Simulation summary

orthorhombic O1 Sr2 Te1(1 1 0) slab (Cmcm, No. 63), thickness t = 12.2 Å
functional: SCAN
EA: 2.36 eV

monoclinic Mo6 Nb3 W1 (P2$_1$/m, No. 11)
functional: r2SCAN
separation of the closest pair of atoms: 2.720 Å